DFT results

Q: What does r2SCAN shifted to the HSE06 gap give for lammerite (Cu3(AsO4)2) (P21/c)?
A: The index of refraction at 25° to the a-axis for a wavelength of 589 nm is 1.97, the real part of the refractive index for E ∥ b at 589 nm is 1.98 and the refractive index (589 nm, 47° from c) is 2.03.
When it is measured, the refractive index is 1.9 (lammerite, at 589 nm).